Simulation summary

At the r2SCAN+rVV10 level, a full inhibitor layer of benzoic acid (bound by PhCOOH + OH* → C7H5O2* + H2O) on a-Al<sub>2</sub>O<sub>3</sub> (7.2 OH/nm²) (surface cell area 1.11 nm², 4.5 molecules nm⁻²) (remark: one patch of a glass that a learned potential made; the slab has a lower form) shows an average O-Al bond length to the surface of 1.95 angstrom, a mean net Bader charge of the largest adsorbed fragment per molecule of -0.88 e and a Δμ per cell vs. the uninhibited surface (positive for positive end outward) of 0.91 e Å.